| Formula | Space group | Case | Method | Remark | Result |
|---|---|---|---|---|---|
| ZrCoGe(010) slab | No. 62 | 3.9 Å thick film | WC | doubtful: it includes the strain energy of another functional's geometry | specific surface energy 2.30 J/m² |
| WAl₅ | No. 182 | Re_W defect, 1 in every 6 substituted | GGA-PBEsol | - | substitutional energy -0.26 eV |
| IrCu3 | P63/mmc | (10-10) surface, 4.5 Å film | r²SCAN | - | calculated band gap 0.00 eV |
| Au₃Ag₇(100) slab | No. 12 | 14.4 Å thick film | GGA-PBEsol | - | specific surface energy 1.25 J/m² |
| Ta₂Mo₂CN₃ | No. 156 | neutral Ta_Mo defect (next to 3 C and 3 N), supercell of 32 atoms | r²SCAN | - | mean radial displacement of the defect's first coordination shell (positive outward) 0.010 Å |
| Ag2CuPS4 | I-4 | (100) surface, 13.8 Å film | r²SCAN | - | ionisation energy 5.87 eV |
| Na2MnSiO4 | Pc | Li substituting for Na (site 1 of 2), 1 in 8 | HSE | - | calculated maximum bandgap in the neighbourhood of the Fermi energy 3.630 eV; calculated energy gap between occupied and unoccupied states 3.630 eV; total spin magnetic moment of the cell 20 Bohr magnetons; maximum site-projected spin moment 4.521 Bohr magnetons |
| Y₃RhGa₃Sn₂(10-10) slab | No. 189 | 6.2 Å thick film | r²SCAN | - | WF 3.65 eV |